Simulation summary

Task: estimate the HSE result for Au on Si's site in α-quartz SiO2 (P3221) (charge +1, spin 1, about C1 symmetry, nucleus: O with 1 Si at 1.67 Å and 1 Au at 1.89 Å, 1.89 Å from the atom with the most spin, mean of 2 alike).
Answer: ¹⁷O Fermi contact term -6.04 MHz, electron–nuclear dipolar coupling constant T for ¹⁷O (A∥ = A_iso + 2T) -30.1 MHz, ¹⁷O nuclear quadrupole coupling e²Qq/h -8.52 MHz, quadrupole asymmetry parameter 0.84, Voronoi atomic spin population ρ 0.347 electrons and site-projected net spin of s character (PAW sphere) 0.004 electrons

Task: estimate the DD-PBE0 on HSE06 geometries result for P_{Hf} in monoclinic HfO2 (P2_1/c) (charge 0, spin 1/2, about C1 symmetry, nucleus: O with 3 Hf at 2.08 to 2.14 Å, 2.8 Å from the atom with the most spin) (remark: this charge is never the stable one).
Answer: ¹⁷O Fermi contact term -25.0 MHz, electron–nuclear dipolar coupling constant T for ¹⁷O (A∥ = A_iso + 2T) -6.76 MHz, ¹⁷O nuclear quadrupole coupling e²Qq/h 0.69 MHz and Voronoi atomic spin population ρ 0.047 electrons